First-principles data

HSE06-D3(BJ)//r2SCAN+rVV10 run on α-quartz SiO₂(0001) with a geminal silanol density of 9.7 nm⁻², etch step (*O)2SiF2 + H2(g) → (*O)SiHF2 + *OH (H2 breaking the Si-O back bond), cell area 1.44 nm² (remark: r2SCAN+rVV10 missed its lab check on barriers; a higher saddle may lie on the way; a lower path may exist) finished: E_a (from the adsorbed state) = 2.50 eV, ΔE‡ measured from the separated reactants = 2.41 eV, reverse activation energy = 1.44 eV
HSE06-D3(BJ)//r2SCAN+rVV10 with a CCSD(T) cluster correction run on stepped Si(001)-(2×1) with rebonded SB steps, Cl-terminated except at the reaction site, reaction Br* + H* → HBr(g) (recombinative desorption) at two neighbouring rebonded atoms at a step's foot (Si-Br and Si-H), 4.73 nm² supercell (remark: r2SCAN+rVV10 missed its lab check on barriers; the saddle may be that of another motion) finished: forward activation energy = 2.98 eV, activation energy of the reverse reaction starting from the adsorbed products = 0.06 eV